formula & symmetry & case & functional & remark & result \\
\hline
Bi$_2$AsS$_2$ & C2/m, monoclinic & - & r²SCAN with spin–orbit coupling & The undoped crystal's own electrons and holes change the coefficient by 10 μV/K or more up to 10¹⁹ per cm³ at 300 K, up to 10¹⁹ at 600 K and up to 10²⁰ at 900 K, and the second set's often at heavier doping and lower temperature too. Those values, of which some even have their sign reversed, hang on the gap, and on giving electrons and holes the same relaxation time. r2SCAN usually makes a gap too narrow. HSE06 gives these bands a gap of 0.12 eV & intrinsic carrier concentration at 300 K 2.6e+18 cm^-3; intrinsic carrier concentration at 600 K 1.5e+19 cm^-3; intrinsic carrier concentration at 900 K 3.7e+19 cm^-3 \\
C$_{10}$H$_8$AgClN$_2$ & C2/c, monoclinic & hole-type charge carriers & r²SCAN with spin–orbit coupling & - & thermopower S with 1e+18 carriers/cm³ at 300 K 708 uV/K; thermopower S with 1e+19 carriers/cm³ at 300 K 510 uV/K; thermopower S with 1e+20 carriers/cm³ at 300 K 311 uV/K; thermopower S with 1e+21 carriers/cm³ at 300 K 109 uV/K \\
rhombohedral bismuth telluride & R$\bar{3}$m, rhombohedral & - & r²SCAN with spin–orbit coupling & The undoped crystal's own electrons and holes change the coefficient by 10 μV/K or more up to 10¹⁹ per cm³ at 300 K, up to 10²⁰ at 600 K and up to 10²⁰ at 900 K, and the second set's often at heavier doping and lower temperature too. Those values hang on the gap, and on giving electrons and holes the same relaxation time. r2SCAN usually makes a gap too narrow. HSE06 gives these bands a gap of 0.10 eV & intrinsic electrical conductivity in the a direction divided by the relaxation time at 300 K 0.91 ×10¹⁸ per Ω m s; intrinsic electrical conductivity in the a direction divided by the relaxation time at 600 K 4.9 ×10¹⁸ per Ω m s; intrinsic electrical conductivity in the a direction divided by the relaxation time at 900 K 10 ×10¹⁸ per Ω m s; intrinsic σ/τ along c at 300 K 0.23 ×10¹⁸ per Ω m s; intrinsic σ/τ along c at 600 K 1.2 ×10¹⁸ per Ω m s; intrinsic σ/τ along c at 900 K 2.6 ×10¹⁸ per Ω m s \\
Zn3MoN4 & Pmn21 & at 300 K & r2SCAN & - & lattice thermal conductivity along the a axis 30 W/m·K; phonon thermal conductivity along b 29 W/m·K; lattice part of the thermal conductivity along c 35 W/m·K \\
Cu$_2$InGaSe$_4$ & I$\bar{4}$, tetragonal & - & r2SCAN & - & ΔH$_f$ -0.56 eV/atom \\
IrGe4 & P3121 & at 300 K & r2SCAN & - & force from third-order IFCs as % of that from second-order IFCs at classical thermal displacements 18; four-phonon percentage of the total scattering rate of heat-carrying phonons 5; tunnelling contribution as a percentage of thermal conductivity 5 \\
Ba$_{12}$Cl$_5$F$_{19}$ & P$\bar{6}$2m, hexagonal & - & r2SCAN & - & powder SHG coefficient 0.09 pm/V; max. d$_{SHG}$ (all polarizations parallel) 0.13 pm/V; Miller δ 0.021 pm/V \\
BaCo3(P2O7)2 & P21/c & - & r²SCAN+U & - & total magnetic moment per atom 0.00 μ_B/atom \\